At the r2SCAN+rVV10, against HSE06's band edges level, the point defect Hᵢ in monoclinic Mg₂Cd₂TeSe₃ (space group C2, #5) shows a deepest defect energy level (above the VBM or below the CBM, whichever is closer) of 0.90 eV, a donor energy level below the bottom of the conduction band of 0.90 eV, an E_A − E_V of 1.48 eV and an E_f(H_i⁺, E_F = E_VBM) of 0.51 eV. At the r²SCAN level, Sc4W4C7 (space group R3m) shows a formation energy of -0.46 eV atom⁻¹. At the r2SCAN+U level, monoclinic La₁₅Cu₁₆O₄₅(BO₃) (space group Cm, #8) shows a shear modulus G of 66 GPa and a modulus of elasticity in tension of 173 GPa. According to r²SCAN, orthorhombic WCo₂Rh (space group Cmcm, #63) has a magnetization M of 0.00 Bohr magnetons per atom. At the HSE06 level, monoclinic Cu₃SbS₃ shows a calculated minimum direct energy gap of 1.88 eV. In the lab, Cu3SbS3 (I-43m) shows a band gap of 1.0 eV (approximate). At the HSE06 level, orthorhombic ScTe₂ (space group Immm, #71) shows a calculated band gap E_g of 0.00 eV. At the r2SCAN+rVV10 level, the neutral point defect Va_S in orthorhombic Ca₆Bi₂S₉ (space group Cmcm, #63) shows a net moment change per monovacancy (ΔM_vac) of 0.00 Bohr magnetons. According to HSE06, orthorhombic AgScHfSe₄ (space group Imma, #74) has a calculated band gap E_g of 1.15 eV. According to a learned potential (on structures that it relaxed and DFT didn't), α-hafnium tungstate (ion: O, by: vacancy, directions: 3) (remark: here with no correction for the supercell's size) has a 3D percolation barrier for oxygen vacancy hopping, computed with a machine-learning force field (MLFF) of 1.61 eV. According to r²SCAN, orthorhombic Ti₂BiSb₃ (space group Fmm2, #42) has a formation energy of -0.34 eV atom⁻¹. At the r²SCAN level, hexagonal TaRu₃ (space group P-6m2, #187) shows a formation energy of 0.04 eV atom⁻¹. At the r2SCAN+rVV10 level, the (01-12) surface plane of trigonal HgGeTe (space group P3m1, #156) shows a surface energy γ of 0.37 J/m2. According to r²SCAN, monoclinic TaSbO₄ (space group Cc, #9) has a shear modulus G of 61 GPa and a modulus of elasticity in tension of 152 GPa. At the r2SCAN+U level, tetragonal Ti₂VO₆ (space group P4₂/mnm, #136) shows a volume per atom of 10.2 Å³ per atom. At the r²SCAN level, trigonal Mg₃Be₁₀N₈ (space group P-3m1, #164) shows a volume per atom of 7.6 Å³ per atom. According to r2SCAN+rVV10, wurtzite silver iodide has a formation energy of -0.24 eV atom⁻¹. Measurements on AgI (P63mc) find a formation enthalpy of -62 kJ/mol (hexagonal, 298 K). According to r²SCAN, the (102) surface of Mn2Cu2Sn3 (space group Pnma) has a surface energy γ of 0.88 J/m2. According to r²SCAN, the (11-22) surface plane of hexagonal Sr₆RhCu₅As₆ (space group P-62m, #189) has a surface energy γ of 0.85 J/m2. According to r²SCAN, rhombohedral YScNb₁₈V₁₈C₃₈ (space group R-3, #148) has a formation energy of -0.53 eV atom⁻¹. At the r²SCAN level, tetragonal Mg₂Pd₂Al (space group I4/mmm, #139) shows a density of 5.82 g/cc, an energy above the convex hull of competing phases of 40 meV atom⁻¹, a cohesive energy of 3.73 eV atom⁻¹ and a DOS(E_F) of 0.33 per eV per atom. At the derived from HSE06, and from the study of self-trapping (r2SCAN+rVV10, with the carrier's self-interaction removed), with any spin-orbit correction level, monoclinic Cs₂WO(O₂)F₄ (space group Cc, #9) shows a calculated energy gap, corrected for any spin-orbit coupling, minus the depth of the self-trapped hole (STH) state measured from the VBM of 2.07 eV. At the r²SCAN level, orthorhombic bismuth oxysulfide (space group Pnnm, #58) shows a shear modulus G of 30 GPa and a modulus of elasticity in tension of 77 GPa. At the r2SCAN+rVV10 level, the neutral point defect Va_Hg in tetragonal Th₄AgHg (space group I422, #97) (under mercury-rich conditions) shows a formation enthalpy of 1.57 eV. At the HSE06 level, monoclinic barium pyroarsenate (space group C2/c, #15) shows a volume per atom of 16.4 Å³ per atom.